Computed values

HSE06 + spin-orbit coupling predicts that n-type carriers in C1 O7 Sc2 Si1 (space group P-1) has a peak τ-scaled power factor σS²/τ at 300 K of 11 ×10¹⁰ W/(m K² s), a peak τ-scaled power factor σS²/τ at 600 K of 14 ×10¹⁰ W/(m K² s) and a peak τ-scaled power factor σS²/τ at 900 K of 14 ×10¹⁰ W/(m K² s).
DFT (r2SCAN) predicts that Ni2GeSi (space group Pmn21) has a plasma frequency of 5.3 eV, a root mean square electron velocity on the Fermi surface of 0.72 ×10⁶ m/s, a logarithmic moment ωln of the Eliashberg function of 20 meV, a ħω̄_2 of 24 meV, an electron-phonon coupling constant λ times mean square phonon energy of 140 meV² and a λ-weighted median phonon energy of 20 meV.